At the r²SCAN level, Rh6Y3Si5 in Pmmn, #59 shows an average Y Bader charge of 1.77 e, an average Rh Bader charge of -1.10 e and an average Si Bader charge of 0.26 e.